Simulation summary

With LDA, we obtain for Sb substituting for Si (site 3 of 4) in LaTi3Si4 [Pm] (12.5% Sb) a density of states within about 0.4 eV of the Fermi level of 0.602 states/eV per atom.
With vdW-DF-C09, we obtain for iridium dioxide [#136] a density of states within about 0.4 eV of the Fermi level of 0.466 states/eV per atom.
Calculations on a neutral C interstitial in TiHfNbC3 [P3m1] (24-atom cell) with PBE yield a density of states within about 0.4 eV of the Fermi level of 0.278 states/eV per atom.
With PBEsol, we obtain for Cu₄InAu₃Sn₄ [#99] a density of states within about 0.4 eV of the Fermi level of 0.332 states/eV per atom.